Q: What does HSE06 give for Ca₄NF₅ (P2/m, No. 10)?
A: The calculated smallest valence-to-conduction band separation at the same k-point is 3.63 eV.

Q: What does HSE06 give for MgZn₄S₅ (P3m1, No. 156)?
A: The calculated smallest valence-to-conduction band separation at the same k-point is 3.51 eV.

Q: What does HSE06 give for Ge₄As₂Te₇ (R3̄m, No. 166)?
A: The calculated smallest valence-to-conduction band separation at the same k-point is 0.43 eV.

Q: What does HSE06 give for Ag₂Al₂TeS₃ (C2, No. 5)?
A: The calculated smallest valence-to-conduction band separation at the same k-point is 2.64 eV, the mass density is 4.35 g cm⁻³ and the energy relative to competing phases is 40 meV/atom.

Task: estimate the HSE06 result for Be₂Sn₂AsP₃ (C2, No. 5).
Answer: calculated smallest valence-to-conduction band separation at the same k-point 1.62 eV

Q: What does HSE06 give for CdIn₂GeN₄ (I4̄2m, No. 121)?
A: The calculated smallest valence-to-conduction band separation at the same k-point is 1.14 eV and the calculated Eg (with SOC) is 1.14 eV.

Q: What does HSE06 give for CaBPO₅ (calcium borophosphate) (P3₁21, No. 152)?
A: The calculated smallest valence-to-conduction band separation at the same k-point is 7.38 eV.

Task: estimate the HSE06 result for InVCl₃ (R3̄, No. 148).
Answer: calculated smallest valence-to-conduction band separation at the same k-point 2.73 eV and calculated Eg (with SOC) 2.68 eV